{"compound": "4H-SiC", "system": "Sc_Si–Si_C complex, 4H polytype, charge +1, on the Si site with 4 C at 1.88 to 1.89 Å and the C site with 4 Si at 1.88 to 1.90 Å, atom: Sc with 3 C at 2.13 to 2.17 Å and 1 Si at 2.58 Å, part of the defect", "method": "PBEsol ΔSCF on r2SCAN geometries", "remark": "such values missed their lab check, which had only other elements", "Sc 2p core-level binding energy shift relative to substitutional Sc on the Si site in charge state -1 [eV]": 1.48}
{"compound": "α-quartz GeO2", "system": "Hf_Ge, charge +1, spin 1/2, about C1 symmetry, nucleus: O with 1 Ge at 1.85 Å and 1 Hf at 2.11 Å, with the most spin", "method": "DD-PBE0 on HSE06 geometries", "isotropic ¹⁷O hyperfine constant A_iso [MHz]": -55.5, "electron–nuclear dipolar coupling constant T for ¹⁷O (A∥ = A_iso + 2T) [MHz]": -134, "C_Q(¹⁷O) [MHz]": -14.7, "Voronoi spin population of the atom [electrons]": 0.917}
{"compound": "Pca21 ZrO2 with N replacing 1.56% of the anions and H replacing 1.56% of the anions", "system": "variable-cell relaxation to zero stress, Zr32O62NH supercell", "method": "LDA", "⟨ε^S⟩, static relative permittivity": 24.5, "static k value along the long a-axis at fixed strain": 21.4, "static dielectric constant along b at fixed strain": 26.1, "static k value along the polar c axis at fixed strain": 25.9}
{"compound": "single Zn_ad on clean Al2O3(0001) (α phase)", "method": "rev-vdW-DF2", "remark": "the same calculation in r2SCAN+rVV10 missed its lab check on barriers", "adatom migration barrier for hopping in the most favourable direction [eV]": 0.119}
{"compound": "bare molybdenum (110) substrate", "system": "band of the up-and-down vibration of H bonded to three Mo (mixed with the in-plane vibration of H bonded to three Mo; the higher in wavenumber of 2 such; one mode per cell) at the reacting site after the step SiH3* → SiH2* + H* (earlier: SiH4 dissociates at its bond to H), 1.1 nm² surface cell", "method": "rev-vdW-DF2", "remark": "not checked against measurements; the product may have lower forms", "I_IR per cell (E ⊥ surface) [km/mol]": 0.2}
{"compound": "C_O-F complex near the a-HfO2/a-InGaZnO4 interface", "system": "distance from interface 1 into the amorphous InGaZnO4: 0.9 Å", "method": "HSE06", "remark": "one site in one model", "total spin moment in charge state +2 [Bohr magnetons]": 1, "Hirshfeld spin on the main spin-bearing atom, C, q = +2 [Bohr magnetons]": 0.35}
{"compound": "amorphous 2:1:2 indium-gallium-zinc oxide", "system": "O atom (bonded to 2 In and 2 Zn; 2.22 Å from the defect) at an O vacancy (charge +2; the missing O was bonded to 3 In and 1 Zn; nearest metals Zn at 2.0 Å, In at 2.2 Å, In at 2.6 Å, Zn at 2.8 Å and In at 3.2 Å)", "method": "r2SCAN", "remark": "such values missed their lab check; a learned potential made the glass", "NQCC C_Q for ¹⁷O [MHz]": -2.34, "EFG tensor asymmetry": 0.63}
{"compound": "fluorinated (-111)-oriented surface of monoclinic-phase ZrO2 with fluorine at 18.0 atoms per square nanometre", "system": "recoil ejection of ZrF from the surface, ZrF kicked collectively along the outward normal, 3 Zr–O + 4 Zr–F bonds to the surface, Zr depth 1.80 Å below the top atom, cell area 1.33 nm², 0 K", "method": "r2SCAN molecular dynamics", "remark": "not checked against measurements; it probably comes clear as an ion, and the cost of making it neutral is counted; the threshold for a recoil of one of its atoms alone could be quite different", "ejection threshold energy, Zr leaving as ZrF3 [eV]": 15.0}
{"compound": "amorphous InGaO_x (In/Ga = 1/5)", "system": "O atom (neighbours Ga at 1.83 Å (which has 4 O), Ga at 1.92 Å (5 O), In at 2.14 Å (5 O); 2.6 Å from the defect) at an O vacancy holding one H (charge +1; as H on metal; the missing O was bonded to 1 In and 2 Ga; nearest metals Ga at 2.0 Å, In at 2.1 Å, Ga at 3.0 Å, Ga at 3.1 Å and Ga at 3.6 Å)", "method": "LAK on r2SCAN geometries", "remark": "such values missed their lab check; a learned potential made the glass", "NQCC C_Q for ¹⁷O [MHz]": 6.27, "EFG tensor asymmetry": 0.43}
{"compound": "HO2⁻-mediated Ge–Ge bond oxidation of the Ge model cluster GeH2(GeH3)–GeH3 in water", "system": "microsolvated with 1 extra H2O, 1 mol·L⁻¹ etchant, oxidation in a single step", "method": "ωB97M-V/SMD//B3LYP-D4", "remark": "this method missed its lab check; with so few waters the barrier may be far off; ωB97M-V's barriers for Ge and SiGe are far above those from measured etch rates", "gas-phase electronic energy component of the Gibbs free energy of activation at 25 °C [kJ/mol]": -58.8, "continuum solvation contribution to ΔG‡ at 25 °C [kJ/mol]": 123.9, "zero-point energy contribution to the Gibbs free energy of activation at 25 °C [kJ/mol]": 1.6, "ΔH_therm contribution to ΔG‡(25 °C) [kJ/mol]": 1.7, "entropic component of the activation free energy (−TΔS, 25 °C) [kJ/mol]": 44.5}
{"compound": "interstitial O in amorphous In-Ga-Zn oxide (In:Ga:Zn = 4:1:1)", "system": "at a site where it rests at charge 0 as a peroxide ion, with O bonded to In at 2.32 Å, In at 2.35 Å, Zn at 2.49 Å, and O bonded to In at 2.24 Å, In at 2.27 Å, In at 2.62 Å", "method": "r2SCAN", "remark": "a learned potential made the glass; not checked against measurements, and a related check on crystals missed; the RPA puts such levels lower in energy; one site in one model; includes a lasting rearrangement of the glass", "(-2/0) level's depth below the conduction band minimum [eV]": 0.45}
{"compound": "unsupported (211) nanosheet comprising 5 cationic layers of antipolar Pbca-Hf0.5Zr0.5O2", "system": "indexed with a = 10.0 Å, b = 5.2 Å, c = 5.1 Å, alternating Hf/Zr layers, coverage of 3 HF per 90 Å² surface cell on each side", "method": "r2SCAN+rVV10", "remark": "the same calculation in HSE06 missed its lab check; sensitive to the arrangement of H; the k-mesh can miss a band edge", "bulk-referenced ionization potential on the side with the higher vacuum level [eV]": 7.93, "ionisation energy I from bulk E_v at the face with lower E_vac [eV]": 7.24}
{"compound": "SiO2(101) (α-cristobalite, 4.9 single silanols/nm²)", "system": "reaction O-H* + BH3 → O-BH2* + H2 (first ligand exchange), cell area 1.63 nm²", "method": "r2SCAN+rVV10", "remark": "charges from the smooth valence density", "Bader charge Q_B (reacting B, TS) [e]": 1.92}
{"compound": "Pca21 HfO2 with N replacing 1.56% of the anions and H replacing 1.56% of the anions", "system": "uniform P → −P switching, polar ↔ spacer layer conversion, unstressed Hf32O62NH cell", "method": "HSE06 on r2SCAN+rVV10 geometries", "remark": "not checked against measurements; may be too low, as this method's own top may lie elsewhere; another path to the same state is lower", "switching barrier E_b [meV per formula unit]": 61.6}
{"compound": "amorphous InGaO_x (In/Ga = 3/1)", "system": "metal with the most spin at an O vacancy (charge +1)", "method": "HSE06 on r2SCAN geometries", "remark": "not checked against measurements; a learned potential made the glass; this method's Ga and In couplings were 30 to 70% too small in two measured radicals; the isotropic part lacks core polarization; such forms are almost never the stable ones; some sites may ionize in a larger cell", "mean ⁶⁹Ga Fermi-contact hyperfine coupling across 10 sites where that is Ga [MHz]": 1609, "min. A_iso(⁶⁹Ga) of 10 sites where that is Ga [MHz]": 977, "maximum Fermi contact coupling A_iso of ⁶⁹Ga over the 10 sites where that is Ga [MHz]": 2331, "scatter (1σ) of the isotropic ⁶⁹Ga hyperfine coupling over 10 sites where that is Ga [MHz]": 448}
{"compound": "cleavage of the Si–C bond in Si(CH3)(OH)2-CH3, a molecular model of low-k organosilicate glass, by the F⁻ ion in water", "system": "associative attack at 1 molar etchant, with 3 more water molecules included explicitly", "method": "PBE0-D3(BJ)/SMD//B3LYP-D4", "remark": "this method missed its lab check", "activation free energy at 25 °C (largest rise from the reactants or any earlier minimum) [kJ/mol]": 165.9, "common logarithm of the transition-state theory (TST) rate per bond per second in 1 molar etchant at 25 °C": -16.3}